Computed values

DFT (PBEsol) run on (101)-oriented alpha-cristobalite SiO₂ with 4.9 Q3 Si-OH surface sites per nm², band of the bend of OH bonded to Si (mixed with the Si-O stretch of OH bonded to Si; motion of the slab's own bonds; one mode per cell) at the reacting site before the step O-H* + Hf(NEt2)4 → O-Hf(NEt2)3* + HNEt2, 1.6 nm² surface cell (remark: such values missed their lab check in r2SCAN+rVV10) finished: ν̃_harm = 991 cm-1
ωB97M-V/SMD//B3LYP-D4 run on aqueous acid hydrolysis with H₃O⁺ of the Zr–O bond of ZrF₃–OSi(OH)₃ (cluster model of Zr silicate), 3 additional explicit water molecules, 1 M etchant, hydrolysis (remark: this method missed its lab check; includes the metal's uptake of water; the metal may hold too few waters; forms with a further bridge, which can be much lower, were left out) finished: G(reactant complex) − G(separated reactants) at 25 °C = -42.4 kJ/mol, Gibbs free energy of activation for Zr–O bond cleavage at 25 °C relative to the separated reactants = -37.8 kJ/mol, free energy of the product complex with respect to the isolated reactants at 25 °C = -50.6 kJ/mol